Computed values

| Formula | Space group | Method | Volume [Å^3/atom] |
|---|---|---|---|
| K4CuCl5 | P21/m | r²SCAN | 29.6 |